First-principles data

LDA predicts that Mg2Sc2Au4B in I4/mmm has a density of states N(E) averaged over approximately EF ± 0.2 eV of 0.575 states/eV per atom.
PBEsol predicts that orthorhombic SnGe4 in Imma ((100) biaxial strain, ε = +2.4%) has a density of states N(E) averaged over approximately EF ± 0.2 eV of 0.094 states/eV per atom, a strain energy per atom of 10.38 meV/atom and an avg. in-plane stress (+ = tension) of 2.549 GPa.
r2SCAN+SOC gives orthorhombic TaCu2 in Immm a density of states N(E) averaged over approximately EF ± 0.2 eV of 0.328 states/eV per atom and a ⟨vF⟩ of 5.186 10⁵ m/s.
optB86b-vdW gives orthorhombic Ni2Al in Cmc21 a density of states N(E) averaged over approximately EF ± 0.2 eV of 0.743 states/eV per atom.
r2SCAN predicts that monoclinic silver(II) fluoride in P21/c ((001) biaxial strain, ε = -0.5%) has a density of states N(E) averaged over approximately EF ± 0.2 eV of 0.428 states/eV per atom, a strain energy per atom of 0.039 meV/atom and an avg. in-plane stress (+ = tension) of -0.101 GPa.
r2SCAN gives rock-salt scandium monosulfide (+3.6% strain along [110], no Poisson relaxation) a density of states N(E) averaged over approximately EF ± 0.2 eV of 0.538 states/eV per atom, a ⟨vF⟩ of 7.057 10⁵ m/s, a strain energy per atom of 12.55 meV/atom and a stress along the uniaxial loading direction (positive for tension) of 5.985 GPa.
HSEsol gives Sn2Si3C4Ge in R3m (at 6 GPa) a density of states N(E) averaged over approximately EF ± 0.2 eV of 0.088 states/eV per atom.
revTPSS gives Y2HfC3 in I4/mmm a density of states N(E) averaged over approximately EF ± 0.2 eV of 0.617 states/eV per atom.
r2SCAN gives tetragonal Nb2VRh in P4/mmm a density of states N(E) averaged over approximately EF ± 0.2 eV of 0.841 states/eV per atom and a ⟨vF⟩ of 3.075 10⁵ m/s.
r2SCAN predicts that tetragonal Co2Pt2IrAl in P4mm has a density of states N(E) averaged over approximately EF ± 0.2 eV of 0.740 states/eV per atom, an electron spin polarization in an energy window around EF of -43.20 % and a max. atomic spin moment ms of 2.159 Bohr magnetons.
r2SCAN gives HfWSi2C4 in P3m1 a density of states N(E) averaged over approximately EF ± 0.2 eV of 0.300 states/eV per atom.
LDA predicts that L21 VNi2Ga has a density of states N(E) averaged over approximately EF ± 0.2 eV of 0.892 states/eV per atom, a ⟨vF⟩ of 2.324 10⁵ m/s, a Voigt–Reuss–Hill shear modulus of 40.94 GPa, a VRH-averaged elastic modulus E of 115.8 GPa, a C11 of 229.9 GPa and a C12 of 223.7 GPa.
HSE06 predicts that cubic MgAgPdZn in F-43m (constrained to the MgRhPdZn lattice) has a density of states N(E) averaged over approximately EF ± 0.2 eV of 0.257 states/eV per atom and a ⟨vF⟩ of 13.30 10⁵ m/s.
r2SCAN+rVV10 gives rhombohedral GeSc2STe3 in R3m ((0001) biaxial strain, ε = +1%) a density of states N(E) averaged over approximately EF ± 0.2 eV of 0.251 states/eV per atom, a strain energy per atom of 1.757 meV/atom and an avg. in-plane stress (+ = tension) of 1.057 GPa.
LDA predicts that hexagonal BaPdSn in P63/mmc (constrained to the BaCuSn lattice) has a density of states N(E) averaged over approximately EF ± 0.2 eV of 0.913 states/eV per atom.
LDA gives tetragonal BaFeRhP2 in I-4m2 a density of states N(E) averaged over approximately EF ± 0.2 eV of 0.454 states/eV per atom.
r2SCAN gives tetragonal TbRu2B2 in I4/mmm (-1.5% uniaxial strain parallel to [110]) a density of states N(E) averaged over approximately EF ± 0.2 eV of 1.248 states/eV per atom, an electron spin polarization in an energy window around EF of -61.10 % and a max. atomic spin moment ms of 6.006 Bohr magnetons.
HSE06 predicts that orthorhombic Y2NiZn in Amm2 has a density of states N(E) averaged over approximately EF ± 0.2 eV of 0.704 states/eV per atom and a ⟨vF⟩ of 3.453 10⁵ m/s.
LDA predicts that rhombohedral Ga5As2Sb3 in R-3m has a density of states N(E) averaged over approximately EF ± 0.2 eV of 0.472 states/eV per atom.
HSE06 gives trigonal Hf2MoSiC4 in P3m1 (+2.25% uniaxial strain parallel to [1-100]) a density of states N(E) averaged over approximately EF ± 0.2 eV of 0.193 states/eV per atom, a strain energy per atom of 3.657 meV/atom and a stress along the uniaxial loading direction (positive for tension) of 4.134 GPa.
HSE06 predicts that tetragonal Zr2PdSb3 in P-4m2 has a density of states N(E) averaged over approximately EF ± 0.2 eV of 0.369 states/eV per atom.
r2SCAN gives Ta2V2CN in P-3m1 a density of states N(E) averaged over approximately EF ± 0.2 eV of 0.470 states/eV per atom, a ħω_p (directional average) of 4.153 eV, a free-carrier plasma energy in the ab plane of 4.113 eV, a bare c-axis plasma frequency ωp,c of 4.232 eV, a ⟨ρλ⟩ (orientational average) of 13.18 10⁻¹⁶ Ω m² and an in-plane ρλ product of 12.61 10⁻¹⁶ Ω m².
r2SCAN-L predicts that cubic CuAuSn in F-43m has a density of states N(E) averaged over approximately EF ± 0.2 eV of 0.352 states/eV per atom and a ⟨vF⟩ of 11.73 10⁵ m/s.
PBEsol predicts that orthorhombic TaNi2Cu in Pmmm (constrained to the TaPt2Cu lattice) has a density of states N(E) averaged over approximately EF ± 0.2 eV of 0.849 states/eV per atom and a ⟨vF⟩ of 3.254 10⁵ m/s.
optB88-vdW gives tetragonal Ru2Ga3 in I4/mmm (+1.5% uniaxial strain parallel to [100]) a density of states N(E) averaged over approximately EF ± 0.2 eV of 0.444 states/eV per atom, a strain energy per atom of 1.957 meV/atom and a stress along the uniaxial loading direction (positive for tension) of 2.744 GPa.
HSE06 gives tetragonal ZrPdGe2 in P4/nmm (remark: doubtful) a density of states N(E) averaged over approximately EF ± 0.2 eV of 0.376 states/eV per atom.
r2SCAN gives trigonal CaLa in P-3m1 a density of states N(E) averaged over approximately EF ± 0.2 eV of 1.385 states/eV per atom, a ⟨vF⟩ of 2.566 10⁵ m/s, a ħω_p (directional average) of 3.185 eV, a free-carrier plasma energy in the ab plane of 3.218 eV, a bare c-axis plasma frequency ωp,c of 3.117 eV and a ⟨ρλ⟩ (orientational average) of 16.65 10⁻¹⁶ Ω m².
LDA gives GePbCSn in P-4m2 a density of states N(E) averaged over approximately EF ± 0.2 eV of 0.208 states/eV per atom.
PBEsol predicts that hexagonal Zr3Ti3Ge2Sb in P-62m has a density of states N(E) averaged over approximately EF ± 0.2 eV of 0.443 states/eV per atom, a Voigt–Reuss–Hill shear modulus of 72.49 GPa, a VRH-averaged elastic modulus E of 184.8 GPa, a C11 of 235.2 GPa, a C12 of 82.54 GPa and a C13 of 103.7 GPa.
r2SCAN predicts that rhombohedral Ca2Co3Au in R-3m ((10-10) biaxial strain, ε = +1%) has a density of states N(E) averaged over approximately EF ± 0.2 eV of 0.592 states/eV per atom, an electron spin polarization in an energy window around EF of -58.71 %, a max. atomic spin moment ms of 1.695 Bohr magnetons, a strain energy per atom of 1.592 meV/atom and an avg. in-plane stress (+ = tension) of 1.445 GPa.
HSE06 gives orthorhombic TiW2NbSi4 in Pmm2 a density of states N(E) averaged over approximately EF ± 0.2 eV of 0.343 states/eV per atom.
TM gives BaRu2Sb2 in I4/mmm a density of states N(E) averaged over approximately EF ± 0.2 eV of 0.389 states/eV per atom.